We ran r2SCAN on the (311) surface of R-Nb2O5 [C2/m] and found that its IP is 8.87 eV. In the lab, Nb2O5 (phase not stated) shows an ionisation energy of 7.79 eV.